First-principles data

PBEsol predicts that Ta diffusion along the Σ3 (112)[1-10] symmetric tilt grain boundary in fcc Rh (remark: the same calculation in r2SCAN missed its lab check) has an Em of the Ta–vacancy complex on Rh sites, ∥ [11̄0] of 1.28 eV, an Em of the Ta–vacancy complex on Rh sites, ∥ [111̄] of 1.41 eV, an Em^[11̄0] (Ta interstitial/interstitialcy) of 0.77 eV and an Em^[111̄] (Ta interstitial/interstitialcy) of 0.86 eV.